Computed values

BaCdGe (barium cadmium germanide) in #194, geometry optimized at the r²SCAN level
functional: PBEsol + Boltzmann transport with a constant relaxation time
remark: the same calculation in r2SCAN missed its lab check on Hall coefficients for a constant mean free path; the mean Hall coefficient's sign depends on the scattering that is assumed; so anisotropic that a polycrystal's value can lie far from the mean
normal Hall coefficient at 295 K (low field along a, negative for n-type conduction): 79.9 ×10⁻¹⁰ m³/C
low-field ordinary Hall coefficient RH at 295 K for B ∥ c: 238 ×10⁻¹⁰ m³/C
direction-averaged ordinary low-field Hall coefficient RH at 295 K (negative for electrons): 133 ×10⁻¹⁰ m³/C

aqueous-phase acidic Si–F hydrolysis with H3O⁺ in a SiH(SiH3)2–F cluster representing silicon after halogen etching, with 3 extra explicit water molecules and 1 M etchant, via a direct route with no adduct, other than the lowest route identified
functional: r2SCAN-D4/SMD//B3LYP-D4
remark: this method missed its lab check; rough, as a constrained structure stands in for a saddle; probably too high, as the hydronium must stay beside the bond
Gibbs energy of activation at 25 °C taken as the largest increase from the reactants or any preceding minimum: 96.8 kJ mol⁻¹

polar orthorhombic (Pca21) Hf0.5Zr0.5O2 with Si on 6.25% of the cation sites, clamped to the polar phase's (001) plane at -2% biaxial strain, in its own lowest orientation, one quasi-random Hf15Zr15Si2O64 cell
functional: DFT (LDA)
remark: not checked against measurements
shortest cell edge in the pseudocubic setting: 4.880 angstrom
intermediate pseudo-cubic cell parameter: 5.053 angstrom
longest pseudocubic lattice parameter: 5.122 angstrom

beta-Ga2O3 in C2/m, Nb on Ga's site, octahedral Ga site, charge +2, no free-carrier scattering, 1e20 defects/cm³, averaged over directions
functional: r2SCAN + T-matrix and Boltzmann transport
remark: this method missed its lab check on dopants that give free carriers; the defect's scattering is probably a little low
lattice thermal conductivity κL at 300 K including only the force-constant perturbation of the defect: 15.5 W/mK